First-principles data

Task: estimate the B3LYP result for OsO4 (space group C2/c) (remark: it relaxed far from the starting structure).
Answer: ΔEf -1.00 eV atom⁻¹
As measured, it has a formation enthalpy of -394.1 kJ/mol (yellow, 298 K).

Task: estimate the r²SCAN result for NaYbS2 (space group R-3m).
Answer: ΔEf -1.90 eV atom⁻¹